Simulation summary

Ge1 Sm1 Ti1 in #139, (001) facet by r²SCAN => surface energy per unit area 0.68 J/m2
CuAuInGaSe4 in I-4 by the study of doping limits (r²SCAN, against HSE06's band edges) => n-type Fermi-level limit below E_C 0.39 eV, p-type doping limit relative to the valence band maximum 0.09 eV